DFT results

At the DFT (r2SCAN) level, Hf2NbSi2 in P4/mbm shows a plasma frequency of 3.66 eV, a rms Fermi velocity of 5.18 ×10⁵ m/s, a resistivity times mean free path of 19.6 ×10⁻¹⁶ Ω m², a lowest plasma frequency of 3.33 eV, a highest plasma frequency of 3.81 eV and a resistivity times mean free path along best axis of 18.4 ×10⁻¹⁶ Ω m².

According to DFT (r2SCAN), Sr3La3Au4 in Amm2, No. 38 has a plasma frequency of 1.89 eV, a rms Fermi velocity of 2.49 ×10⁵ m/s, a resistivity times mean free path of 37.1 ×10⁻¹⁶ Ω m², a lowest plasma frequency of 1.56 eV, a highest plasma frequency of 2.28 eV and a resistivity times mean free path along best axis of 27.1 ×10⁻¹⁶ Ω m².